DFT results

Task: estimate the RPBE ΔSCF on r2SCAN+rVV10 geometries result for a surface Ir atom (bonded to 9 Ir, and to C and Al of the adsorbate; 0.2 Å above the adsorbate-free surface's top heavy atom) beside intact adsorbed AlMeCl2 on bare Ir(111) (coverage 0.98 per nm²) (remark: its lab check passed, but had no case like this).
Answer: Ir 4f7/2 BE (vs. EF, one-point calibration to experiment) 60.55 eV and EB(Ir 4f7/2) − EB(substrate Ir 4f7/2) -0.26 eV